Co2Al2Si (P-3m1) by DFT-HSE06 -> volume 12.5 Å³ per atom
BiAsTe (Pnma) by vdW-DF2 -> volume 36.8 Å³ per atom
C36H30S6 (P-1) by rVV10 -> volume 10.5 Å³ per atom
Mg2YPO6 (R3) by DFT (LDA) -> volume 10.0 Å³ per atom
Na2PbI4 (Imma) by PET-OMat-S (machine-learned potential) -> volume 39.8 Å³ per atom
TaSe5 (Cmcm) by rVV10 -> volume 25.7 Å³ per atom
LuVBiO (Pmma) by DFT-r2SCAN -> volume 21.0 Å³ per atom
CaNiSi2 (P63/mmc), +2% uniaxial strain along [0001] by DFT-PBEsol -> volume 17.1 Å³ per atom
Ba6Bi3Se2 (I4/mmm) by BEEF-vdW -> volume 48.2 Å³ per atom
Pt5Ni2 (I4/mmm), +0.5% [110] uniaxial strain by MACE-MPA-0 (machine-learned potential) -> volume 14.5 Å³ per atom
TiBi2FeO6 (R3) by optPBE-vdW -> volume 13.1 Å³ per atom
WAs (Cmcm) by SevenNet-0 (machine-learned potential) (remark: doubtful: it relaxed to a cell whose proportions differ from the given one's by over 8%) -> volume 16.2 Å³ per atom